[r²SCAN+rVV10] BCl3 adsorbed on AlN(10-10), with one F on each top Al and one H on each top N, coverage 1.08 per nm², reacted: split into BFCl2 (with F from the surface, unbound) and Cl (on Al), 1 B-Cl bond opened (remark: not checked against measurements; other products may be lower): ΔE_ads, reactive, from the gas phase (exothermic < 0) = -0.80 eV
[HSE06 hybrid DFT] θ-aluminum oxide (C2/m), Ga_Al–Hf_Al center, charge 0, spin 1/2, on the Al site with 4 O at a mean 1.77 Å and the Al site with 6 O at a mean 1.93 Å, about C1 symmetry, nucleus: O with 2 Al at 1.77 to 1.83 Å and 1 Hf at 2.03 Å, 2.03 Å from the atom with the most spin (remark: this charge is never the stable one): a_iso(¹⁷O) = -27.2 MHz, ¹⁷O dipolar hyperfine coupling T (A∥ = a_iso + 2T) = -7.12 MHz, ¹⁷O nuclear quadrupole coupling e²Qq/h = -1.50 MHz, nuclear quadrupole coupling asymmetry η = 0.38, Voronoi atomic spin population ρ = 0.068 electrons, s-projected spin magnetization within the atom's PAW sphere = 0.003 electrons
[ωB97M-V/SMD//B3LYP-D4] the aqueous cleavage of the Si-O bond of Si(CH3)F2-OSiH3 (a cluster model of a low-k organosilicate) by HF with H3O⁺, 3 further explicit waters, etchant at 1 mol/L, its parts already together, associative path (remark: this method missed its lab check): Gibbs free energy of the product complex relative to the separated reactants at 25 °C = 25.2 kJ/mol
[harmonic transition-state theory on rev-vdW-DF2] dissociation of adsorbed SiH3N(CH3)2 into SiH2N(CH3)2* and H* on the Ni/Si-terminated (111) surface of NiSi at an EtCp precoverage of 1.9 nm⁻², cell cross-section 1.54 nm^2 (remark: this method missed its lab check on clean surfaces' barriers; the saddle has no imaginary mode on a rigid slab; any barrier to entering the layer is left out; the saddle is mainly another motion than the bond's breaking; may be too fast, as any rise to the separated fragments isn't counted): log10 of the reactive uptake coefficient at 300 °C, excluding site blocking by the layer = -1.0
[rev-vdW-DF2] 6-layer stack of BN in Ab Bc Ab Ca Ab Bc stacking, stacking listed bottom to top, anions in uppercase (remark: not checked against measurements; this method probably binds layers somewhat too strongly): interlayer binding energy per unit area per interface = 21.42 meV Å⁻²
[HSE06 hybrid DFT] m-zirconium dioxide, Ru_Zr, charge 0, spin 1, about C1 symmetry, nucleus: Zr with 7 O at 2.05 to 2.26 Å, 3.17 Å from the atom with the most spin (remark: not checked against measurements): e²qQ/h (⁹¹Zr) = -22.4 MHz, nuclear quadrupole coupling asymmetry η = 0.70
[a collision-limit estimate on PBE0-D3(BJ)] gas-phase reaction BMe2(CF3) → BMe2 + CF3 (remark: not checked against measurements): log10(k∞,max/s⁻¹) at 200 °C = -26.8, log10(k∞,max/s⁻¹) at 300 °C = -18.7, log10(k∞,max/s⁻¹) at 400 °C = -13.0
[r²SCAN + defect scattering theory] orthorhombic PdSi (palladium monosilicide) (Pnma), rearranged defect that replaces one Pd with C (remark: not checked against measurements; less reliable, as a host atom has left its site): average residual resistivity per at.% over crystal directions, dilute limit = 34.6 μΩ cm per at.%, specific residual resistivity along the a axis (dilute limit) = 24.8 μΩ cm per at.%, specific residual resistivity along the b axis (dilute limit) = 36.0 μΩ cm per at.%, Δρ0,c per at.% in the dilute limit = 43.0 μΩ cm per at.%
[r2SCAN meta-GGA] oxygen interstitial near the heterointerface of an amorphous Al2O3 film on amorphous In3GaZn2O8, 2.8 Å into the amorphous In3GaZn2O8 from interface 1, bonded to 1 In + 1 O + 1 Zn at charge +2, bonded to 1 Al + 2 In + 1 Zn at charge -2, Fermi level at the VBM of amorphous In3GaZn2O8, against O2 molecules (remark: one site in one model; not converged with the cell's size; not checked against measurements): E^f (q = 0) = 0.72 eV
[ωB97M-V//ωB97X-D3(BJ)] gaseous Ni(OH)(dmap), name: (1-dimethylamino-2-propoxo)(hydroxo)nickel: Ni 3d character of the excess-electron orbital in the relaxed anion = 90 %, O 2p character of the excess-electron orbital in the relaxed anion = 8 %, RMS orbital radius of the additional electron in the relaxed negative ion = 1.0 Å
[r²SCAN-D4/SMD//B3LYP-D4] aqueous oxidation of the SiF2-Si back bond at an edge site of an H-capped Si10 cluster modelling silicon (100), by H2O2 with NH3, 3 further explicit H2O molecules, [etchant] 1 M, preassociated, alternative path, multistep oxidation pathway (remark: this method missed its lab check): Gibbs free energy barrier at 25 °C (largest rise from the reactants or any preceding minimum) = 32.2 kJ/mol
[PBEsol on r²SCAN geometries] interstitially incorporated Ir in amorphous TiO2, midgap Fermi level (remark: not checked against measurements; a learned potential made the glass): most stable charge state = 3 e
[r²SCAN+rVV10//rev-vdW-DF2] elementary step AlH(CH3)2* ⟶ AlH(CH3)* + CH3* on Al3Ta(110) (Al termination) precovered with 8.6 CH3/nm², cell cross-section 1.4 nm^2 (remark: the same calculation in rev-vdW-DF2 missed its lab check on clean surfaces' barriers; the layer has a lower arrangement that the search missed; the surface itself rearranges; the layer rearranges into a higher form than its reference, and a lower one may exist; any barrier to entering the layer is left out; only an estimate, as no saddle converged; a reactant or product has no intact minimum): apparent activation barrier, referenced to the gas-phase reactant = -0.13 eV
[r²SCAN+rVV10] β-Si3N4(0001) (NH2: 6.0 nm⁻², NH: 6.0 nm⁻²), band of the N-H stretch of hydrogen-bonded NH2 bonded to Hf and Si (the lower in wavenumber of 2 such; one mode per cell) at the reacting site before the step N-HfCl2(NH2)* + NH3 → N-HfCl(NH2)2* + HCl (earlier: HfCl4 binds at N-H and loses Cl as HCl, then NH3 replaces the grafted group's Cl with NH2, releasing HCl), supercell cross-section 1.5 nm²: average length of the stretching bonds = 1.034 Å, bond-projected interatomic force constant in Cartesian coordinates = 33.3 eV/Å², HB length (H...N) = 2.00 Å
[LAK on r²SCAN geometries] amorphous indium zinc oxide with an atomic In:Zn ratio of 1:5, Zn atom (with a share of the trapped electrons; neighbours O at 1.96, 1.96 and 2.13 Å; nearest metal In at 2.61 Å; 4.0 Å from the defect) at interstitial H (charge -1; as a hydroxyl; nearest metals Zn at 2.3 Å, Zn at 2.3 Å, Zn at 2.5 Å, Zn at 2.5 Å and In at 2.6 Å) (remark: such values missed their lab check; a learned potential made the glass; it may ionize in a larger cell; metals trap two of the electrons, and in HSE06 such forms are almost never as stable as charge +1): ⁶⁷Zn quadrupole coupling constant (C_Q) = 18.3 MHz, asymmetry parameter of the nuclear quadrupole interaction = 0.62
[DD-r²SCAN] ordered Hf0.5Zr0.5O2 (Pc), Mg_Hf–H_i center, μ_tot(q = -2) = 1 μB, μ_tot(q = -3) = 0 μB (remark: one charge is never the lowest (negative U); a lower electronic state was found; the pair isn't bound at some charges; such values missed their lab check): vertical photoionization energy for electron emission from charge state -3 = 5.09 eV